DFT-r2SCAN run on cubic CaAgCu₄ (#216), Hf on the Ca site, 1 out of 4 finished: lattice constant a = 7.055 Å, mean distance from the doped site to its 16 nearest neighbours = 2.903 Å, change in volume per atom = -2.262 %